DFT results

Ba2In5P5 (Pnma) / r²SCAN+rVV10 / conduction-band density-of-states effective mass: 0.60 mₑ / effective density of states in the conduction band at room temperature: 1.2e+19 cm^-3 / energy of the next conduction band above the lowest one: 0.00 eV / hole eff. mass: 0.79 mₑ / DOS effective mass m*<sub>DOS</sub> (holes): 0.97 mₑ / 300 K effective density of valence-band states N<sub>V</sub>: 2.4e+19 cm^-3
Mn2K3RbF12 (P-4m2, #115) / r²SCAN+U / conduction-band density-of-states effective mass: 6.0 mₑ / effective density of states in the conduction band at room temperature: 3.7e+20 cm^-3 / energy distance to the next-lowest conduction band with the same spin orientation: 0.06 eV / hole eff. mass: 14 mₑ / DOS effective mass m*<sub>DOS</sub> (holes): 13 mₑ / 300 K effective density of valence-band states N<sub>V</sub>: 1.2e+21 cm^-3
CeAgTeS (R-3m) / r²SCAN+rVV10 / conduction-band density-of-states effective mass: 5.6 mₑ / effective density of states in the conduction band at room temperature: 3.3e+20 cm^-3 / energy distance to the next-lowest conduction band with the same spin orientation: 0.09 eV / E<sub>CBM</sub>(opposite spin) − E<sub>CBM</sub>: 0.50 eV / hole eff. mass: 3.9 mₑ / DOS effective mass m*<sub>DOS</sub> (holes): 2.9 mₑ
NiTiTaO6 (P42nm) / r²SCAN+U / conduction-band density-of-states effective mass: 8.1 mₑ / effective density of states in the conduction band at room temperature: 5.8e+20 cm^-3 / energy distance to the next-lowest conduction band with the same spin orientation: 0.00 eV / hole eff. mass: 1.9 mₑ / DOS effective mass m*<sub>DOS</sub> (holes): 1.9 mₑ / 300 K effective density of valence-band states N<sub>V</sub>: 6.7e+19 cm^-3
C<sub>14</sub>H<sub>10</sub>CoN<sub>6</sub>O<sub>4</sub> (Cc) / r²SCAN+rVV10 / conduction-band density-of-states effective mass: 20 mₑ / effective density of states in the conduction band at room temperature: 2.2e+21 cm^-3 / energy distance to the next-lowest conduction band with the same spin orientation: 0.59 eV / DOS effective mass m*<sub>DOS</sub> (holes): 26 mₑ / 300 K effective density of valence-band states N<sub>V</sub>: 3.2e+21 cm^-3 / ΔE to next VB (same spin): 0.01 eV
FeInIrO6 (P-31c) / r²SCAN+U / conduction-band density-of-states effective mass: 1.2 mₑ / effective density of states in the conduction band at room temperature: 3.3e+19 cm^-3 / energy distance to the next-lowest conduction band with the same spin orientation: 0.17 eV / hole eff. mass: 3.2 mₑ / DOS effective mass m*<sub>DOS</sub> (holes): 4.6 mₑ / 300 K effective density of valence-band states N<sub>V</sub>: 2.5e+20 cm^-3
Zn<sub>4</sub>As<sub>2</sub>Se (Cmcm) / r2SCAN meta-GGA / conduction-band density-of-states effective mass: 0.28 mₑ / effective density of states in the conduction band at room temperature: 3.8e+18 cm^-3 / energy of the next conduction band above the lowest one: 0.08 eV / hole eff. mass: 0.22 mₑ / DOS effective mass m*<sub>DOS</sub> (holes): 0.40 mₑ / 300 K effective density of valence-band states N<sub>V</sub>: 6.3e+18 cm^-3
Tl<sub>2</sub>MnTi<sub>2</sub>S<sub>6</sub> (C2/m) / r2SCAN meta-GGA / conduction-band density-of-states effective mass: 2.1 mₑ / effective density of states in the conduction band at room temperature: 7.7e+19 cm^-3 / energy distance to the next-lowest conduction band with the same spin orientation: 0.02 eV / E<sub>CBM</sub>(opposite spin) − E<sub>CBM</sub>: 0.01 eV / hole eff. mass: 0.73 mₑ / DOS effective mass m*<sub>DOS</sub> (holes): 1.1 mₑ
Bi<sub>2</sub>Mo<sub>2</sub>O<sub>7</sub>(TeO<sub>3</sub>)<sub>2</sub> (P-1) / r2SCAN meta-GGA / conduction-band density-of-states effective mass: 8.2 mₑ / effective density of states in the conduction band at room temperature: 5.9e+20 cm^-3 / energy of the next conduction band above the lowest one: 0.00 eV / hole eff. mass: 5.3 mₑ / DOS effective mass m*<sub>DOS</sub> (holes): 6.4 mₑ / 300 K effective density of valence-band states N<sub>V</sub>: 4.1e+20 cm^-3
Na4CdTeO6 (C2) / r2SCAN meta-GGA / conduction-band density-of-states effective mass: 0.38 mₑ / effective density of states in the conduction band at room temperature: 6e+18 cm^-3 / energy of the next conduction band above the lowest one: 3.59 eV / hole eff. mass: 10 mₑ / DOS effective mass m*<sub>DOS</sub> (holes): 18 mₑ / 300 K effective density of valence-band states N<sub>V</sub>: 1.9e+21 cm^-3
Cs<sub>2</sub>Mo<sub>4</sub>O<sub>13</sub> (P-1) / r2SCAN meta-GGA / conduction-band density-of-states effective mass: 12 mₑ / effective density of states in the conduction band at room temperature: 1e+21 cm^-3 / energy of the next conduction band above the lowest one: 0.05 eV / hole eff. mass: 47 mₑ / DOS effective mass m*<sub>DOS</sub> (holes): 18 mₑ / 300 K effective density of valence-band states N<sub>V</sub>: 1.9e+21 cm^-3
Mg2SiO4 (Fddd) / r2SCAN meta-GGA / conduction-band density-of-states effective mass: 0.40 mₑ / effective density of states in the conduction band at room temperature: 6.4e+18 cm^-3 / energy of the next conduction band above the lowest one: 3.28 eV / hole eff. mass: 3.4 mₑ / DOS effective mass m*<sub>DOS</sub> (holes): 7.8 mₑ / 300 K effective density of valence-band states N<sub>V</sub>: 5.4e+20 cm^-3